{"compound": "diamond-cubic germanium", "system": "substitutional Pd (Pd(Ge)), in its lowest form at each charge", "method": "HSE06 hybrid DFT", "remark": "the spin is unsure; a charge isn't stable at this strain", "charge transition level ε(+1/0) relative to the VBM at -2% biaxial strain in the (001) plane, most favorable defect orientation [eV]": -0.193, "charge transition level ε(+1/0) relative to the VBM at +2% biaxial strain in the (001) plane, most favorable defect orientation [eV]": -0.144, "ε(+1/0) − E_VBM for the lowest-energy orientation under [110] uniaxial stress at -1% strain [eV]": -0.042}
{"compound": "wurtzite aluminum nitride", "system": "Ca replacing Al adjacent to C replacing N (Ca(Al)–C(N)), in its lowest form at each charge", "method": "r2SCAN meta-GGA", "remark": "not checked against measurements", "trace of the relaxation volume tensor for q = -1, EF at the VBM [Å³]": 15.7, "charge-state -1 relaxation volume, Fermi level pinned to the conduction band edge [Å³]": 9.0, "formation energy shift per percent of tensile biaxial (001) strain, q = -1, at EF = EV [meV/%]": -514, "∂E_form/∂ε for [100] uniaxial loading with free lateral relaxation, tensile strain positive, charge -1, Fermi energy at the VBM [meV/%]": -183}
{"compound": "(0001)-oriented β-Si3N4 with 6.0 NH2 and 6.0 NH surface species per nm²", "system": "loss peak (mostly the bend of NH bonded to two Si) in the infrared difference spectrum (after less before, reacting groups only, field normal to the surface, 20 cm-1 line width) of the step N-H* + HfBr4 → N-HfBr3* + HBr, 1.5 nm² cell", "method": "r2SCAN+rVV10", "remark": "not checked against measurements; the product may have lower forms", "equivalent single-line IR intensity of the bleach (peak-height basis, per cell) [km/mol]": 35}
{"compound": "β-Ga2O3 (010) surface without adsorbates", "system": "surface Ga atom (bonded to 3 O, and to O of the adsorbate; 0.1 Å below the adsorbate-free surface's top heavy atom; Ga-O 1.76 to 1.87 Å, Ga-adsorbate O 1.94 Å) beside reacted HCOOH (split into CHO2 (on Ga) and H (on O)), coverage 0.73 per nm²", "method": "PBEsol ΔSCF on r2SCAN+rVV10 geometries", "remark": "its lab check passed, but had no case like this; the surface is metastable, as it has a lower form; its calibration, in a metal, may not carry over; other products may be lower", "Ga 2p3/2 core ionization energy (relative to the vacuum level of the surface with no adsorbate, calibrated using one experimental peak) [eV]": 1122.88}
{"compound": "(Mg, Sb) co-doped rutile TiO2 with 4 Mg and 8 Sb on Ti sites in 12 formula units", "system": "lowest arrangement found, stress-free, space group P42/mnm", "method": "r2SCAN+rVV10", "remark": "not checked against measurements", "oxygen character of the valence-band-edge states": 1, "fractional contribution of oxygen to the conduction band edge": 0.50, "fractional contribution of antimony to the conduction band edge": 0.46}
{"compound": "gas-phase dissociative ionization e⁻ + SiMe3(SMe) → SiMe3 + SMe⁺ (rearranged) + 2 e⁻", "method": "ωB97M-V//ωB97X-D3(BJ)", "remark": "not checked against measurements", "thermochemical reaction threshold ΔE(0 K) [eV]": 11.78}
{"compound": "reaction SiH2Cl2* → SiHCl2* + H* on Si-terminated CoSi2(111) precovered with 2.7 Me-amd per nm²", "system": "1.49 nm² cell, Me-amd: N,N'-dimethylacetamidinate", "method": "rev-vdW-DF2", "remark": "this method missed its lab check on clean surfaces' barriers; the layer has a lower arrangement that the search missed", "energy barrier for the surface reaction from the adsorbed initial state [eV]": 0.15}
{"compound": "one He atom on free-standing graphene with a divacancy whose 4 rim atoms each carry one H", "system": "at the transition state for passing through", "method": "r2SCAN+rVV10", "distance from the midplane of the sheet [Å]": 0.00, "lateral dist. to defect center [Å]": 0.00, "q_Bader(He) [e]": -0.04, "smallest separation between the guest helium and any hydrogen atom of the host sheet [Å]": 1.70, "smallest separation between the guest helium and any carbon atom of the host sheet [Å]": 2.16, "widening of the pore, nearest-H in-plane shift away from the guest, averaged [Å]": 0.15}
{"compound": "Ni(CO)3 + PH3 → NiH(PH2)(CO)3 (gas phase, oxidative addition)", "method": "PW6B95-D3(BJ)//ωB97X-D3(BJ)", "remark": "the same calculation in ωB97M-V missed its lab check on transition metals' reaction enthalpies; a species has a lower, rearranged form", "ΔH of reaction at 298 K [kJ/mol]": 51.0}
{"compound": "gas-phase reaction Rh(allyl)3 → Rh(allyl)2 + allyl", "method": "a collision-limit estimate on CCSD(T)//PBE0-D3(BJ)", "remark": "not checked against measurements; the program warned about an electronic state", "log10 of the upper-bound first-order rate constant (s⁻¹) in the high-pressure limit at 300 °C": -0.9}
{"compound": "shorted MIM capacitor with a wurtzite Al0.86B0.14N(0001) dielectric and Al(111) electrodes", "system": "8 cation planes thick, ordered alloy with zigzag chains of the rarer cation, fcc Al strained to fit the film, abrupt single-domain model", "method": "TASK on r2SCAN+rVV10 geometries", "remark": "not checked against measurements; the electrode is strained by up to 5.2%; an electrode reconstructed", "out-of-plane electric field Ez inside the film (negative if antiparallel to P) [MV/cm]": 0.4}
{"compound": "H3PO4-induced Ti–N bond rupture in the oxidized titanium nitride surface model TiF3-NH2 under aqueous conditions", "system": "3 further explicit waters, etchant at 1 mol/L, a path on which the metal first binds the new group", "method": "ωB97M-V/C-PCM//B3LYP-D4", "remark": "this method missed its lab check; the change with temperature is unreliable; the metal has fewer neighbors than in many solids, so may react far more easily than its film; the metal may hold too few waters; ωB97M-V's barriers on metals are below measured ones", "log10 k (Eyring, per bond, k in s⁻¹, 80 °C, 1 M etchant)": 5.9, "log10 k (Eyring, per bond, k in s⁻¹, 160 °C, 1 M etchant)": 7.2}